Simulation summary

PdSe₆Cl₂ (space group P2₁/c, No. 14) | r2SCAN+rVV10 | effective hole mass parallel to b: 2.1 m₀ | hole mass along an axis tilted 16° from [101]: 2.6 m₀ | hole effective mass mh* at 26° from [100]: 3.3 m₀
BaPmAgTe₃ (space group Cmcm, No. 63) | r2SCAN+rVV10 | mh* along a: 0.35 m₀ | c-axis hole effective mass: 0.52 m₀ | effective hole mass parallel to b: 0.76 m₀
SrY₂Se₄ (space group Pnma, No. 62) | r2SCAN+rVV10 | mh* along a: 0.36 m₀ | c-axis hole effective mass: 1.3 m₀ | effective hole mass parallel to b: 2.1 m₀
La₄Al₂O₉ (space group P2₁/c, No. 14) | r2SCAN meta-GGA | hole effective mass at 3° from the c* axis: 7.5 m₀ | hole effective mass mh* at 3° from [100]: 19 m₀ | effective hole mass parallel to b: 20 m₀